At the DFT-r2SCAN level, the (100) Ti$_4$Al surface [Imma, no. 74] (8.8 Å thick layer) shows a vacuum work function of 4.3 eV.